(101) surface of α-cristobalite SiO2 with a single-silanol density of 4.9 nm⁻², surface O atom (bonded to 2 Si, and to Zr of the adsorbate; 1.3 Å below the adsorbate-free surface's top heavy atom) beside intact adsorbed ZrBr4, adsorbed at an areal density of 0.61/nm² by r²SCAN+rVV10 -> minimum bond distance r_min(O–Si) 1.64 Å, d_max(O–Si) 1.66 Å, bond length between surface O and adsorbate Zr 2.59 Å